With r2SCAN+U, we obtain for FrFe2F6 in I4_1/amd a states at Fermi level with spin-orbit coupling of 0.35 per eV per atom.

Calculations on KYbS2 in R-3m with r²SCAN yield a states at Fermi level with spin-orbit coupling of 0.53 per eV per atom.

Calculations on Cu2AsTeSe2 in Cmc21 with r²SCAN yield a states at Fermi level with spin-orbit coupling of 0.52 per eV per atom.

With r²SCAN, we obtain for Hf4SnGeN2 in P-6m2 a states at Fermi level with spin-orbit coupling of 0.37 per eV per atom.